{"formula": "initially clean, siloxane-terminated α-quartz SiO2(0001) surface after adsorption of 2.8 HCl molecules per nm²", "case": "1.44 nm² cell", "xc": "r2SCAN+rVV10", "remark": "a rebuilt layer, which a real surface needn't reach; from a provisional projection", "average ICOHP of the H-O bonds for added H coordinated to 1 O [eV]": -9.54, "average H–O ICOBI of added H atoms coordinated to 1 O": 0.74}
{"formula": "RP-structured Sr2TiO4", "case": "(001) film at -1% biaxial strain, space group I4/mmm, the ideal Ruddlesden-Popper cell's axes a ≤ b", "xc": "PBEsol on r2SCAN+rVV10 geometries", "remark": "not checked against measurements", "average strontium Born charge along a [e]": 2.39, "mean Born charge of strontium in the b direction [e]": 2.39, "mean Born effective charge Z*cc of Sr [e]": 2.70, "average titanium Born charge along a [e]": 7.14, "mean Born charge of titanium in the b direction [e]": 7.14, "mean Born effective charge Z*cc of Ti [e]": 5.04}
{"formula": "coherent epitaxial Ti film on Fe(100)", "xc": "rev-vdW-DF2", "remark": "the same calculation in r2SCAN+rVV10 missed its lab check on wetting", "incremental formation energy per atom of layer 1 vs. unstrained bulk metal (negative values indicate wetting) [eV]": -0.64, "energy per unit area to cover the bare substrate with one monolayer taken from the bulk metal [J/m^2]": -1.30, "energy released per atom on forming the first monolayer from free gas-phase atoms (positive if exothermic) [eV]": 6.02, "energy per film atom to move the first monolayer from on top of the substrate to just below its top layer [eV]": 0.21}
{"formula": "the reaction NH* → H* + N* on Sc/Si-terminated ScSi(010) (axes c < a < b)", "xc": "harmonic transition-state theory on rev-vdW-DF2", "remark": "this method missed its lab check on barriers", "log10(k_rev/s⁻¹) at 300 °C, per site at unit coverages": 2.7}
{"formula": "hydroxylated (-111) surface of monoclinic HfO2 with 2.3 terminal and 2.3 bridging OH groups per nm²", "case": "Cl atom (bonded to Si, and to Hf of the surface; one of 3 alike) of intact adsorbed Si2Cl6, coverage 0.76 per nm²", "xc": "r2SCAN on r2SCAN+rVV10 geometries", "remark": "partly dissociated, with a bond stretched by over 18%; at best metastable, as a reacted form is lower", "ground-state q_Bader(Cl) [e]": -0.70, "Bader charge of Cl with the core hole (hole charge included) [e]": 0.00, "extra electrons in the adsorbate's Bader volumes with the core hole relative to the ground state (overestimate of charge transfer)": 0.20, "CLS_max − CLS_min for Cl 2p3/2 over like atoms (initial state) [eV]": 0.34}
{"formula": "MoO2Br2 on Mo(321)", "xc": "RPBE//rev-vdW-DF2", "remark": "the same calculation in rev-vdW-DF2 missed its lab check on binding energies; some starts fell apart, so it may be short-lived", "harmonic Gibbs free energy of adsorption at 10 Pa and 200 °C [eV]": -2.99, "harmonic Gibbs free energy of adsorption at 10 Pa and 300 °C [eV]": -2.70, "harmonic Gibbs free energy of adsorption at 10 Pa and 400 °C [eV]": -2.41}
{"formula": "lone Cu adatom on the Mg-alloyed W(110) surface, with Mg in 25% of top-layer sites", "xc": "transition-state theory on RPBE with r2SCAN+rVV10's prefactor", "remark": "not checked against measurements; the added element's arrangement is assumed", "jump rate per path along the easiest diffusion direction at 25 °C [s⁻¹]": 4.7, "jump rate per path along the easiest diffusion direction at 100 °C [s⁻¹]": 1200, "jump rate per path along the easiest diffusion direction at 250 °C [s⁻¹]": 630000, "jump rate per path along the easiest diffusion direction at 400 °C [s⁻¹]": 2e+07}
{"formula": "Si(100)-2×1 with the dangling bond of every dimer atom saturated by one H", "case": "etch step (*Si)2(*SiH)SiH + HCl(g) → (*Si)2SiHCl + *SiH2 (HCl breaking the Si-Si dimer bond; biaxially strained by +2%), 1.23 nm² cell", "xc": "r2SCAN+rVV10", "product Si-Cl bond length (new bond) [Å]": 2.07, "product Si-H bond length (new bond) [Å]": 1.48}
{"formula": "gaseous AuMe3(NH3)", "xc": "ωB97M-V//PBE0-D3(BJ)", "multiplicity of the most stable spin state": 1}
{"formula": "ligand-exchange pathway from AlH(CH3)2 + Zn(C2H5)2 to Al(C2H5)(CH3)2 + ZnH(C2H5) in the gas phase", "xc": "PBE0-D3(BJ)//ωB97X-D3(BJ)", "remark": "not checked against measurements", "ΔrH(298 K) [kJ mol⁻¹]": -19.3}
{"formula": "NH3 adsorbed on hydroxylated bixbyite In2O3(111) with 3.4 × 10¹⁴ bridging OH per cm²", "case": "coverage 0.56 per nm², intact", "xc": "RPA@PBEsol//r2SCAN+rVV10", "remark": "not checked against measurements", "adsorption energy (negative if bound) [eV]": -0.96}
{"formula": "amorphous In-Ga-Zn-O (In:Ga:Zn = 10:1:1)", "case": "In atom (with a share of the trapped electrons; neighbours O at 2.16, 2.19, 2.22, 2.25 and 2.43 Å; nearest metal In at 3.01 Å; 2.09 Å from the defect) at an O vacancy (charge 0; the missing O was bonded to 3 In; nearest metals In at 1.4 Å, In at 2.1 Å, In at 2.2 Å, In at 3.2 Å and In at 3.6 Å)", "xc": "r²SCAN", "remark": "not checked against measurements; a learned potential made the glass; with the core hole its sign may differ", "initial-state In 1s core-level binding energy shift relative to the In average in the defect-free film [eV]": 0.40, "In 1s binding energy shift in the initial-state approximation, relative to the same atom without the defect [eV]": 0.45}